DFT results

Zr₆GaBi₂ (P-62m) by PBEsol+SOC -> plasma energy 2.0 eV, root mean square Fermi speed 0.32 ×10⁶ m/s, coupling weighted logarithmic mean phonon energy 15 meV, coupling weighted root mean square phonon energy 18 meV, lambda times mean square phonon energy 52 meV², phonon energy below which half of lambda lies 18 meV
MnP-type MoAs by r²SCAN -> plasma energy 3.1 eV, root mean square Fermi speed 0.33 ×10⁶ m/s, coupling weighted logarithmic mean phonon energy 18 meV, coupling weighted root mean square phonon energy 20 meV, lambda times mean square phonon energy 210 meV², phonon energy below which half of lambda lies 18 meV
BaPtSi (P213) by r²SCAN -> plasma energy 2.5 eV, root mean square Fermi speed 0.53 ×10⁶ m/s, states of both spins at Fermi level 0.21 per eV per atom, electron phonon coupling lambda 0.17, transport electron phonon coupling 0.16, phonon energy below which half of the transport coupling lies 13 meV
Ca2PdPt2 (Immm) by r²SCAN -> plasma energy (a) 4.0 eV, plasma energy (b) 3.9 eV, plasma energy (c) 2.8 eV
211 MAX phase Ta₂AlC by r²SCAN -> plasma energy 5.0 eV, root mean square Fermi speed 0.67 ×10⁶ m/s, states of both spins at Fermi level 0.31 per eV per atom, electron phonon coupling lambda 0.31, transport electron phonon coupling 0.33, phonon energy below which half of the transport coupling lies 19 meV
Sc₆Te₂S (C2/m) by PBEsol+SOC -> plasma energy 2.3 eV, root mean square Fermi speed 0.25 ×10⁶ m/s, states of both spins at Fermi level 0.66 per eV per atom, electron phonon coupling lambda 0.29, transport electron phonon coupling 0.33, phonon energy below which half of the transport coupling lies 19 meV
Ti5Si3C (P63/mcm) by r²SCAN -> plasma energy 3.2 eV, root mean square Fermi speed 0.31 ×10⁶ m/s, coupling weighted logarithmic mean phonon energy 19 meV, coupling weighted root mean square phonon energy 27 meV, lambda times mean square phonon energy 450 meV², phonon energy below which half of lambda lies 17 meV
Ba₂Ru₂As₂N (C2/m) by r²SCAN -> plasma energy 2.4 eV, root mean square Fermi speed 0.33 ×10⁶ m/s, coupling weighted logarithmic mean phonon energy 20 meV, coupling weighted root mean square phonon energy 28 meV, lambda times mean square phonon energy 370 meV², phonon energy below which half of lambda lies 22 meV
Y₅P₄S (I4/m) by r²SCAN -> plasma energy 3.6 eV, root mean square Fermi speed 0.80 ×10⁶ m/s, coupling weighted logarithmic mean phonon energy 25 meV, coupling weighted root mean square phonon energy 28 meV, lambda times mean square phonon energy 130 meV², phonon energy below which half of lambda lies 30 meV
antiperovskite Ni₃InN by r²SCAN -> plasma energy 3.0 eV, root mean square Fermi speed 0.37 ×10⁶ m/s, coupling weighted logarithmic mean phonon energy 18 meV, coupling weighted root mean square phonon energy 25 meV, lambda times mean square phonon energy 150 meV², phonon energy below which half of lambda lies 15 meV
ZrPtCu₄ (F-43m) by PBEsol+SOC -> plasma energy 2.3 eV, root mean square Fermi speed 0.34 ×10⁶ m/s, states of both spins at Fermi level 0.23 per eV per atom, electron phonon coupling lambda 0.14, transport electron phonon coupling 0.15, phonon energy below which half of the transport coupling lies 13 meV
CaGe (Cmcm) by r²SCAN -> plasma energy 3.0 eV, root mean square Fermi speed 0.51 ×10⁶ m/s, states of both spins at Fermi level 0.32 per eV per atom, electron phonon coupling lambda 0.27, transport electron phonon coupling 0.28, phonon energy below which half of the transport coupling lies 19 meV